- InN₅Sc₂Y₂ (I4mm, No. 107): MS1 conduction-band effective mass 0.28 m_e
- MnNi₅ (Cmmm, No. 65), strained +2.25% in shear between [100] and [010]: r²SCAN average DOS within approximately ±0.2 eV of the Fermi level 0.669 states/eV per atom, spin polarization near E_F -55.25 %, max. atomic spin moment m_s 3.613 Bohr magnetons, strain-induced change in total energy 2.531 meV atom⁻¹, σ_shear 3.242 GPa
- Ga4InSb5 (Imm2): r²SCAN mass density 5.543 g/cm^3, mean distance to the closest neighbouring atom 2.671 angstrom, a-axis lattice constant 4.403 angstrom, b 21.98 angstrom, c lattice constant 6.205 angstrom, avg. NN distance at the In site (4 neighbors) 2.807 angstrom
- Sn₂Ti₆Zn (P-62m, No. 189): PET-MAD-S 1.6 (machine-learned potential) (remark: doubtful: it relaxed to a cell whose proportions differ from the given one's by over 8%) modulus of rigidity (Hill average) 35.51 GPa, Hill-averaged Young's modulus 95.74 GPa, elastic stiffness coefficient c11 186.8 GPa, elastic stiffness coefficient c12 71.46 GPa, elastic stiffness coefficient c13 107.5 GPa, elastic stiffness coefficient c33 99.13 GPa
- Br₃FHNa₅ (Cm, No. 8): HSE06 (remark: without LO-TO splitting) highest optical phonon frequency at Γ 725 1/cm
- AuRbS (Cmcm, No. 63), using the KAuS cell parameters: HSE06 (remark: doubtful: it relaxed to a cell whose proportions differ from the given one's by over 8%) calculated direct band gap 3.249 eV
- Pd₃PtSi₂ (I-42d, No. 122): MACE-MPA-0 (machine-learned potential) ΔH_f -0.67 eV per atom
- YbNi4Zn (F-43m), on the lattice of YbNi4Au: HSE06 (remark: doubtful) average DOS within approximately ±0.2 eV of the Fermi level 0.484 states/eV per atom, spin polarization near E_F -60.56 %
- wolframite-type O₄ScTa (P2/c, No. 13), -2% [010] uniaxial strain: HSE12s+SOC V/N 11.4 A^3/atom
- ordered ZnTe₀.₂₅Se₀.₇₅ (Cm, No. 8): r²SCAN isotropic Poisson ratio (VRH) 0.244, longitudinal sound speed in the polycrystalline material 2.629 km s⁻¹, S-wave velocity of the polycrystalline material 1.530 km s⁻¹, θ_D^el 167.5 K
- AuBaBiSr (F-43m, No. 216): HSE06 (remark: without LO-TO splitting) highest optical phonon frequency at Γ 99 1/cm
- NbNi₂V (Imma, No. 74): GGA-PBEsol longitudinal sound speed in the polycrystalline material 5.824 km s⁻¹, S-wave velocity of the polycrystalline material 2.527 km s⁻¹, θ_D^el 362.1 K
- ordered Sr₀.₅Ca₀.₅HfO₃ (Imm2, No. 44): HSE03+SOC (remark: doubtful) hole conductivity effective mass (directional harmonic mean) 0.807 m_e
- ordered PbS₀.₇₅Se₀.₂₅ (C2/m, No. 12): HSE06 ΔH_f -0.58 eV per atom
- TaW3Mo3Al (R3): GGA-PBEsol (remark: without LO-TO splitting) highest optical phonon frequency at Γ 325 1/cm
- MoSe₂Te₂Ti (P-6m2, No. 187): HSE06 (remark: doubtful: it includes the strain energy of another functional's geometry) ΔH_f -0.61 eV per atom
- F₂IK (P6₃/mmc, No. 194), under biaxial strain of +1.5% in the (10-10) plane: HSE06 V/N 27.2 A^3/atom
- ordered Mg₀.₅Cd₀.₅S₀.₅Te₀.₅ (P3m1, No. 156), +1% [0001] uniaxial strain: PET-OMat-S+D3(BJ) (machine-learned potential) wavenumber of the lowest-lying optical phonon at the Brillouin zone centre (negative if imaginary) 34.67 1/cm
- ordered Ga₂S₂Te₀.₅Se₀.₅ (Imm2, No. 44): LDA ΔH_f -0.68 eV per atom
- N₂VZr (P-6, No. 174): GGA-PBEsol ρ(300 K) 83.8 micro-ohm cm
- ZrSn2S6 (C2/m): HSE06+D3(BJ) calculated direct band gap 1.739 eV, hole conductivity effective mass (directional harmonic mean) 0.544 m_e
- MgLuNO (P4/mmm): GGA-PBEsol (remark: doubtful) ε_s 46.4
- HfNi₆Sc₃Zr₂ (C2/m, No. 12), under biaxial strain of +1% in the (001) plane: HISS V/N 16.1 A^3/atom
- CuGaNiRh (F-43m, No. 216): GGA-PBEsol ΔH_f -0.34 eV per atom
- Au₂MgPd₃ (P-3m1, No. 164), using the MgPd₃Cu₂ cell parameters: PET-OMat-S (machine-learned potential) wavenumber of the lowest-lying optical phonon at the Brillouin zone centre (negative if imaginary) 98.89 1/cm
- BiIn₄Ni (P4/mmm, No. 123): GGA-PBEsol wavenumber of the lowest-lying optical phonon at the Brillouin zone centre (negative if imaginary) 47.80 1/cm
- Be₃HgTe₄ (P-43m, No. 215): WC wavenumber of the lowest-lying optical phonon at the Brillouin zone centre (negative if imaginary) 50.27 1/cm
- AuO₃Ta (R-3c, No. 167): GGA-PBEsol (remark: without LO-TO splitting) highest optical phonon frequency at Γ 850 1/cm
- HgLaMg₂P₃ (P6₃/mmc, No. 194), +1.2% [11-20] uniaxial strain: HSE06 V/N 24.1 A^3/atom
- ReInAl2 (I4/mmm): GGA-PBEsol (remark: without LO-TO splitting) highest optical phonon frequency at Γ 311 1/cm
- N₃TiWZr (P-6, No. 174), using the TiNbWN₃ cell parameters: MS-B86bl calculated electronic band gap 0.00 eV
- Br₄I₂K₂Te (C2/m, No. 12): GGA-PBEsol ε_s 9.3